Computed values

We ran r²SCAN+rVV10 on a (11-24)-oriented surface of trigonal Ti$_3$O [P-31c, No. 163] and found that its surface energy is 2.46 J/m².
When a (021)-oriented surface of orthorhombic HoPdGa$_2$ [Cmcm, No. 63] is calculated with r²SCAN, the surface energy is 1.45 J/m².